First-principles data

[derived from Berry phases under strain for piezoelectricity (r2SCAN, with PBEsol+U's ε∞)] tetragonal Ag₂MnGeSe₄ [I4̄, tetragonal]: piezoelectric sensing figure of merit of a clamped film = 2.9 GV/m
[r2SCAN] monoclinic Sr₃Fe₂MoO₉ [C2/m, monoclinic]: maximum magnetic moment on an individual atom = 3.80 μB, net magnetization = 0.00 T, E(lowest non-FM order) − E(FM) = -181 meV per magnetic atom